With HSE06 on r2SCAN geometries, we obtain for an O atom (bonded to 1 In and 2 Zn; 3.61 Å from the defect) at interstitial H (charge -1; as H on metal; nearest metals In at 1.8 Å, Zn at 2.5 Å, Zn at 2.6 Å, Zn at 2.7 Å and Zn at 3.2 Å) in In-Zn-O in the amorphous phase (In:Zn at. ratio 1:3) (remark: such values missed their lab check; a learned potential made the glass; usually not the lowest form at this charge) a quadrupole coupling C_Q of ¹⁷O of 4.67 MHz.
With RPBE ΔSCF on r2SCAN+rVV10 geometries, we obtain for a surface Co atom (bonded to 7 Si, and to Cl of the adsorbate; 0.5 Å below the adsorbate-free surface's top heavy atom; one of 2 alike) beside reacted SnCl4 (split into Cl2Sn (on Co and Si) and 2 × Cl (on Co and Si)) on adsorbate-free (111) surface of CoSi₂ with Si/Co/Si as its top three atomic layers (surface coverage 0.91 nm⁻²) (remark: its lab check passed, but had no case like this; its calibration, in a metal, may not carry over; other products may be lower) a core-level Co 2p3/2 binding energy (from the Fermi level, calibrated to one measured line) of 778.38 eV.
With r2SCAN on r2SCAN+rVV10 geometries, we obtain for the reaction Zr-O + HBr → Zr-Br + H-O of one molecule with one Zr-O bond in a-ZrO₂ (for one 1.96 Å Zr–O bond chosen for its low-energy transition state, attacked Zr coordinated by 6 O, leaving O by 2 Zr, Zr–O–Zr angle 146°) (remark: the same calculation in r2SCAN+rVV10 missed its lab check on reaction energies; a learned potential made the glass; other bonds change too; the search is unsure in glasses with a metal) a reaction energy (from the free gas and the empty glass, negative if favourable) of 0.51 eV.
With ωB97M-V/SMD//B3LYP-D4, we obtain for the aqueous cleavage of the Si-O bond of Si(NH2)2(OH)-OSiH3 (a cluster model of silicon oxynitride) by two HF (3 further explicit waters, etchant at 1 mol/L, its parts already together, associative path) (remark: this method missed its lab check; probably overstates the barrier, as another protonated group would leave first) a gas-phase electronic part of the Gibbs energy barrier at 25 °C of 130.0 kJ/mol, a continuum solvation part of the Gibbs energy barrier at 25 °C of -40.4 kJ/mol, a zero-point part of the Gibbs energy barrier at 25 °C of -3.4 kJ/mol, a thermal enthalpy part of the Gibbs energy barrier at 25 °C of -0.8 kJ/mol and an entropic (-TΔS) part of the Gibbs energy barrier at 25 °C of 1.1 kJ/mol.
With DD-PBE0 on HSE06 geometries, we obtain for the (P_Si–Sc_Si) defect complex in 4H-silicon carbide (4H polytype, charge +1, spin 1/2, on the quasi-cubic site of Si and the quasi-cubic site of Si, about C1 symmetry, nucleus: Si with 4 C at 1.87 to 1.88 Å, 1.87 Å from the atom with the most spin) (remark: the isotropic part lacks core polarization) an isotropic ²⁹Si hyperfine coupling a of 22.7 MHz and an axial ²⁹Si hyperfine coupling b (A∥ = a + 2b) of -0.78 MHz.
With TASK on r2SCAN geometries, we obtain for wz-CdS (P6_3mc) with 2.78% In substitution on the Cd sublattice, 5.5×10²⁰ cm⁻³ (periodic dopant array, charge state q = 0, cell fixed to the undoped r2SCAN+rVV10 lattice, no SOC) (remark: not checked against measurements; the mass is rough, as the band is strongly mixed) a band velocity relative to the undoped band's (corrected for the array's band folding, at the Fermi surface) of 0.86.
With HSE06 ΔSCF on r2SCAN geometries, we obtain for an O atom (neighbours Zn at 1.97 Å (which has 3 O), In at 2.15 Å (6 O), In at 2.15 Å (6 O), In at 2.31 Å (6 O); 2.7 Å from the defect) at interstitial H (charge -1; as H on metal; nearest metals Zn at 1.7 Å, In at 2.1 Å, In at 2.2 Å, In at 3.0 Å and In at 3.0 Å) in In-Zn-O in the amorphous phase (In:Zn at. ratio 2:1) (remark: not checked against measurements; a learned potential made the glass; usually not the lowest form at this charge; without the cell's charged background, about 0.2 eV higher per unit of positive charge) a core-level O 1s binding-energy shift (relative to its element's mean in the defect-free film) of -0.13 eV.
With r2SCAN on r2SCAN+rVV10 geometries, we obtain for an I atom (in I2Sb; bonded to Sb; one of 2 alike) of the adsorbed product of the step O-H* + SbI3 → O-SbI2* + HI on (101) surface of α-cristobalite SiO₂ with a single-silanol density of 4.9 nm⁻² (surface coverage 0.61 nm⁻²) (remark: the product may have lower forms; less sure, as electrons probably drifted into a level that the hole pulls down) a Bader charge of I (with the core hole, counting its charge) of 0.21 e and an adsorbate's gain of Bader electrons with the core hole (which overstates the charge transfer) of 0.15.
With r2SCAN+rVV10//rev-vdW-DF2, we obtain for the formation of NH₂* and H* from NH₃* on the Mo(110) slab with EtCp preadsorbed at a surface density of 2.3 nm⁻² (periodic surface cell of 1.75 square nanometres) (remark: the same calculation in rev-vdW-DF2 missed its lab check on clean surfaces' barriers; the clean surface's cell may differ in width) an energy of the transition state less that on the clean surface, both relative to the gas of 0.42 eV.
With r2SCAN+rVV10, we obtain for the reaction Zn(C2H5)2(g) → ZnC2H5* + C2H5* (dissociative adsorption; ZnC2H5 goes to the P atom and C2H5 to the In atom) at two bonded surface atoms (bare In and bare P) on clean (110) InP (computational cell spanning 1.47 nm^2) a Zn-P distance at the transition state (a bond that the reaction forms) of 2.49 Å, a C-In distance at the transition state (a bond that the reaction forms) of 2.41 Å and a Zn-C distance at the transition state (a bond that the reaction breaks) of 2.19 Å.
With PBEsol on r2SCAN+rVV10 geometries, we obtain for a freestanding Hf₀.₅Zr₀.₅O₂ membrane with (101) faces and 8 cation layers, derived from the polar oIII polymorph (Pca2_1) (polar axis c, Hf and Zr in alternating planes, +3% biaxial strain, 1 × (OH⁻ on the positive face and H⁺ on the negative face) per 39 Å² cell) (remark: not checked against measurements; includes the effect of the field from its faces' net charge; the bare film is only metastable) an energy change from the bare film (per pair of charges put on the faces, taking up H2O, negative if favorable) of -2.251 eV.
Calculations on V randomly substituted for Ru in ruthenium in P6₃/mmc (c = 12.0/100 per lattice site, no phonons, direction-averaged) with r2SCAN + Kubo-Greenwood on PBEsol geometries yield a residual resistivity of 28.3 μΩ cm and a residual resistivity per defect concentration of 2.4 μΩ cm per % of sites.
With HSE06 on r2SCAN+rVV10 geometries, we obtain for GaN in the NaCl (B1) structure containing 8.33% chromium on the metal sites (fully relaxed, single Ga₄₄Cr₄N₄₈ SQS) (remark: the same calculation in r2SCAN+rVV10 missed its lab check; an electronic state is unsure) an energy relative to the wurtzite phase of 739.0 meV per formula unit.
Calculations on an O vacancy near the interface of SiO2 on Si3N4 (model 2) (distance to interface 1 = 5.4 Å, in a-SiO₂, Si coordination number 2) with HISS (remark: one site in one model; its rebonding leaves an atom further out short of a bond; the same calculation in HSE06 missed its lab check) yield a transition level above valence band of amorphous Si3N4 (+2/0) of 0.80 eV.
With DFT (r2SCAN), we obtain for La2O3 in P-3m1 (A-type structure, in tension along [2-1-10], other stresses relaxed) (remark: past the first instability in r2SCAN) a transverse strain (along [01-10], at 22.5% tensile strain) of -6.8 %, a transverse strain (along [01-10], at 25% tensile strain) of -6.4 % and a transverse strain (along [01-10], at 27.5% tensile strain) of -3.5 %.
With hybrid DFT (HSE06), we obtain for V_Ga near the interface of Al₂O₃ on Ga-terminated GaAs(001) (interface 1, upper (001) surface of GaAs, cation-terminated, adjoining Al₂O₃: site 6.1 Å within GaAs, bonded to 4 As) (remark: one site in one model; shallow levels aren't counted; the defect moves or rebonds away from this site) a stable charge with the Fermi level at the VBM of GaAs of 1 e and a stable charge with the Fermi level at the CBM of GaAs of -3 e.